First-principles data

HgCu2GeTe2Se2 (C2, monoclinic), fluorine on the tellurium site | r2SCAN+rVV10 with HSE06 band edges | (1+/0) defect level above the top of the valence band 0.42 eV | (1+/0) defect level below the bottom of the conduction band 0.00 eV
AlGeP (P3m1), S on P's site, site 1b at 1/3 2/3 0.08 | HSE06 (remark: further charges may be stable) | (1+/0) defect level above the top of the valence band 1.25 eV | (1+/0) defect level below the bottom of the conduction band 0.04 eV
Au2(SeO3)2(SeO4) (Cmc21), interstitial Au | DD-RSH-CAM (remark: further charges may be stable) | (2+/1+) defect level above the top of the valence band 1.20 eV | (2+/1+) defect level below the bottom of the conduction band 2.79 eV
LaAsO4 (I4_1/a, tetragonal), zirconium on the lanthanum site | r2SCAN with HSE06 band edges (remark: further charges may be stable) | (1+/1-) defect level above the top of the valence band 3.99 eV | (1+/1-) defect level below the bottom of the conduction band 2.29 eV
aragonite (CaCO3), hydrogen in an interstitial position | HSE06 | (1+/1-) defect level above the top of the valence band 3.74 eV | (1+/1-) defect level below the bottom of the conduction band 2.47 eV
Li3NbO4 (I-43m), O vacancy, site 24g at 0.12 0.12 0.64 | r2SCAN with HSE06 band edges (remark: further charges may be stable) | (2+/1+) defect level above the top of the valence band 3.50 eV | (2+/1+) defect level below the bottom of the conduction band 2.01 eV | (1+/0) defect level above the top of the valence band 4.46 eV | (1+/0) defect level below the bottom of the conduction band 1.05 eV
NaErS2 (R-3m), Na on Er's site | r2SCAN with HSE06 band edges (remark: 4f levels left out) | (1-/2-) defect level above the top of the valence band 0.85 eV | (1-/2-) defect level below the bottom of the conduction band 2.40 eV
Mg2C3 (C2/m, monoclinic), nitrogen on the carbon site, site 4i at 0.2 0 0.24 | DD-RSH-CAM | (1+/1-) defect level above the top of the valence band 2.01 eV | (1+/1-) defect level below the bottom of the conduction band 0.61 eV